α-AlLi$_3$H$_6$, uniaxial [0001] strain of +2% by MS2 → directionally averaged hole effective mass (harmonic mean) 1.073 m_0